Calculated properties

- trigonal SrCeO3 (space group P3m1, No. 156), -3% biaxial strain in (0001), no Poisson relaxation: DFT (PBEsol) (remark: doubtful) electron effective mass 8.72 electron masses